First-principles data

With r2SCAN+rVV10 with HSE06 band edges, we obtain for F-43m TaRuSb(100) on Fd-3m Si(100), fit 2 a valence offset (film less substrate) of -0.220 eV and a conduction offset (film less substrate) of -0.0884 eV.
Calculations on a film of rock-salt NbN(100) on Ga₂AsP(100) [zincblende (110)] with r2SCAN+rVV10 yield a shortest distance across of 2.56 Å and an interface dipole of -1.84 eV.
Calculations on InP(111)B on top of WSe₂(0001), coincidence cell 2 with r2SCAN+rVV10 with HSE06 band edges yield a valence offset (film less substrate) of 0.291 eV and a conduction offset (film less substrate) of 0.258 eV.
With r2SCAN+rVV10 with HSE06 band edges, we obtain for hexagonal MoS₂(0001) on top of ZnPdF₆(0001), coincidence cell 2 a valence offset (film less substrate) of 3.14 eV and a conduction offset (film less substrate) of 0.687 eV.
Calculations on CaO₂H₂(0001) on top of ZnO(101̄0) with r2SCAN+rVV10 with HSE06 band edges yield a valence offset (film less substrate) of -1.56 eV and a conduction offset (film less substrate) of 2.06 eV.
With r2SCAN+rVV10, we obtain for Fd-3m ZnGa2O4(111) on P-3m1 Cs2PtC2(10-10) a work of separation of 1.65 J/m², a shortest distance across of 2.39 Å and an interface dipole of 2.71 eV.
Calculations on a MoSe₂/ZrNI heterobilayer with HSE06 with r2SCAN's spin-orbit shift yield a theoretical lower sheet's gap of 1.17 eV and a theoretical upper sheet's gap of 1.79 eV.
Calculations on a film of Mg₂Sn(110) on Si₂CN₄(100), coincidence cell 2 with r2SCAN+rVV10 yield a work of separation of 1.22 J/m², a shortest distance across of 1.99 Å and an interface dipole of -0.733 eV.